| Formula | System | Functional | Remark | Intensity-weighted harmonic frequency ΣI_iω_i/ΣI_i [cm⁻¹] | Harmonic frequency with H replaced by D [cm⁻¹] |
|---|---|---|---|---|---|
| β-Si3N4(0001) with 6.0 NH2 and 6.0 NH per nm² | band of the Si-N stretch of NH2 bonded to Si (mixed with the motion of the slab's own bonds; 2 modes per cell) at the reacting site after the step N-H* + Ru(EtCp)(dmpd) → N-Ru(EtCp)* + Hdmpd (dmpd = 2,4-dimethylpentadienyl), 1.5 nm² cell | r2SCAN+rVV10 | such values missed their lab check in r2SCAN+rVV10; the product may have lower forms | 858 | 812 |